* gaseous CF2Br2⁻, doublet, anion of: dibromodifluoromethane: ωB97X-D3(BJ) Hirshfeld atomic charge of C 0.03 e, Hirshfeld atomic charge of each F -0.11 e, lowest net atomic charge on Br from Hirshfeld population analysis -0.56 e, most positive Hirshfeld charge on a single Br atom -0.25 e, Hirshfeld atomic spin population of carbon 0.41, Hirshfeld ρs per F atom 0.03